Cd3Al3Sb3SO2 [Cm] by HSEsol → volume 23 Å³/atom
NaBrF2 [P6_3/mmc] by HSE06 → calculated smallest direct gap 3.173 eV